Simulation summary

Crystal & Symmetry & System & Method & net spin magnetic moment per cell [Bohr magnetons] & Largest atomic spin magnetic moment [Bohr magnetons] \\
\hline
CaCu₃Ir₄O₁₂ & Im3̄ & Fe-on-Cu substitution (Fe_{Cu}), 1/6 substitution & optB86b-vdW & 0.041 & 0.477 \\